Simulation summary

Formula, Space group, Case, Method, Remark, Result
Ca2Cu3InGa4, P-4m2, "Pb substituting for In, 1 in 4", DFT-r2SCAN, -, cell length a 4.182 Å; unit-cell edge length c 10.73 Å; average distance from the dopant site to its 8 nearest neighbors 2.872 Å; relative change in volume per atom 0.657 %
orthorhombic magnesium cadmium zinc oxide (MgCdZn₂O₄), "Amm2, No. 38", "Ni substitutional on Zn (Ni_Zn), 1 in 8", DFT-r2SCAN, -, net spin magnetic moment per cell 2 Bohr magnetons; largest local magnetic moment (spin contribution) 1.653 Bohr magnetons
monoclinic intermetallic CoNi, "C2/m, No. 12", "(0 0 1) surface, 3.8 Å film", PBEsol+SOC, -, net magnetization 1.26 μ_B/atom
monoclinic KNO₂, "P2₁/c, No. 14", -, HSEsol, -, calculated electronic band gap 4.59 eV
LaCoC, P21/c, -, DFT (LDA), -, calculated electronic band gap 0.00 eV
cubic lithium strontium ruthenium oxide (LiSr₂RuO₆), "Fm3̄m, No. 225", "neutral Li antisite on the Ru site (Li_Ru), 40-atom cell", PBEsol+DMFT, -, max. long-lived d moment (PM state) 0.298 Bohr magnetons; highest instantaneous on-site magnetic moment of the d electrons 1.703 Bohr magnetons
monoclinic In₂TeSe, "Cm, No. 8", "ultrathin sheet, 2 layers", HISS, -, calculated min. direct gap 2.302 eV; hole effective mass (harmonic mean over directions) 2.249 m_e
tetragonal yttrium bismuth telluride (Y₄BiTe₃), "I4/mmm, No. 139", "(1 0 0) surface, 6.1 Å film", HSE12s, doubtful: it includes the strain energy of another functional's geometry, surface energy γ 0.34 J/m^2
intermetallic Pd₂Ni, -, "(001) slab, about 12 Å thick ({110} on the underlying cubic axes), with Cu for the outermost Pd", DFT (LDA), -, work function Φ 4.74 eV
monoclinic Zr₄Ta₂Si₃C₂, "C2, No. 5", -, SCAN, -, N(E) within ~0.4 eV of E_F 0.386 states/eV per atom
trigonal CsPdO₆I, "P312, No. 149", -, DFT-HSE06, -, calculated min. direct gap 3.378 eV
monoclinic K₂TeSe₃, "P2₁/c, No. 14", "(0 0 1) surface, 12.5 Å film", DFT-HSE06, -, mean nearest-neighbour distance 2.759 Å; film thickness measured between the outermost atomic centers 11.54 Å; shortest interatomic distance 2.460 Å